Compound	Case	Theory	Remark	Fermi-referenced Mo 3d5/2 XPS binding energy calibrated to a single measured peak [eV]	XPS chemical shift of Mo 3d5/2 from the substrate component [eV]
Mo(110), with half a layer of O in threefold hollows (2×1)	surface Mo atom (bonded to 2 O and 10 Mo, and to O of the adsorbate; 1.1 Å below the adsorbate-free surface's top heavy atom) beside intact adsorbed AlMe2(OiPr), coverage 0.89 per nm²	RPBE ΔSCF on r2SCAN+rVV10 geometries	its lab check passed, but had no case like this; at best metastable, as a reacted form is lower	228.33	0.43